Computed values

a-InGaZnO4, O atom (bonded to 1 In, 1 Ga and 1 Zn; 3.01 Å from the defect) at interstitial H (charge -1; as H on metal; nearest metals Ga at 1.6 Å, Zn at 1.7 Å, In at 2.9 Å, Zn at 3.0 Å and Zn at 3.5 Å)
functional: LAK on r2SCAN geometries
remark: such values missed their lab check; a learned potential made the glass; usually not the lowest form at this charge; includes a lasting rearrangement of the glass
electric quadrupole coupling constant C_Q of the O-17 nucleus: 4.90 MHz

Cu [Fm-3m], isolated 3.1 nm thick (111) slab, thickness 15 ML, temperature 300 K, current direction [10-1], resolved by atomic-sphere weights
functional: r2SCAN
proportion of conductance from surface states in the ballistic limit (weight within 5 Å of the surface exceeding 75%): 2 %

an isolated pair of neutral Pd and Ta atoms, lowest electronic state found, relative to the separate atoms
functional: scalar-relativistic MP2
remark: not checked against measurements; lacks spin-orbit coupling, which matters here; less sure, as one determinant describes the pair poorly
energy relative to the separated atoms at R = 2 Å: -2.547 eV
energy relative to the separated atoms at R = 2.2 Å: -2.717 eV

gaseous BH3(thf)⁻, doublet, in loosely held pieces, anion of: trihydrido(tetrahydrofuran)boron
functional: ωB97X-D3(BJ)
remark: the ion is at best metastable
zero-point energy EZP: 3.889 eV